Calculated properties

WC gives Sr2SnO2S2 (space group C2/m) a calculated min. direct gap of 2.458 eV.

hybrid DFT (HSE06) gives AlB2As3 (space group P63mc) a calculated min. direct gap of 1.291 eV and a median energy of optical excitations of 5.760 eV.

rVV10 predicts that C₈H₇BrO₂Ru (space group P1̄) has a calculated min. direct gap of 2.299 eV.

B1WC gives AuAgS4 (space group P2/c) (+3% biaxial strain in the (001) plane) a calculated min. direct gap of 1.830 eV.

hybrid DFT (HSE06) gives In₃Ga₄AlP₈ (space group Pm) a calculated min. direct gap of 1.703 eV and a median energy of optical excitations of 5.171 eV.

DD-r2SCANH predicts that C₂₅H₂₃NSe (space group C2) has a calculated min. direct gap of 3.735 eV.

rVV10 gives rhombohedral Bi₂Te₃ (space group R3̄m) (ε_[0001] = +0.8%, uniaxial) a calculated min. direct gap of 0.263 eV. In the lab, unstrained Bi2Te3 (R-3m) shows a smallest direct gap of 0.18 eV.

DFT (PBEsol) gives Rb₂TeSeS₄ (space group P1) (ε_[001] = -2.4%, uniaxial) a calculated min. direct gap of 1.334 eV.